Calculated properties

r²SCAN predicts that In2Al (C2/c) has an indium 5s occupation number per atom of 1.3, a mean energy of the filled indium 5s states measured from the Fermi level of -4.53 eV, an indium 5p occupation number per atom of 1.7, a mean energy of the filled indium 5p states measured from the Fermi level of -3.64 eV, an aluminum 3p occupation number per atom of 2.1 and a mean energy of the filled aluminum 3p states measured from the Fermi level of -4.14 eV.
r²SCAN gives MoTiP<sub>2</sub> (P-3m1) a shortest Mo–P bond length of 2.47 Å and a shortest Ti–P bond length of 2.48 Å.
r²SCAN gives In<sub>3</sub>MnHf<sub>4</sub> (P4/mmm) a bulk modulus K of 104 GPa.
r²SCAN+rVV10 predicts that Ba<sub>3</sub>Sb<sub>2</sub> (R-3c) has a barium 5p occupation number per atom of 6.0, a band center ε_5p − E<sub>VBM</sub> of occupied Ba states of -13.27 eV, an antimony 5s occupation number per atom of 1.8, a band center ε_5s − E<sub>VBM</sub> of occupied Sb states of -7.40 eV, an antimony 5p occupation number per atom of 5.0 and a band center ε_5p − E<sub>VBM</sub> of occupied Sb states of -0.57 eV.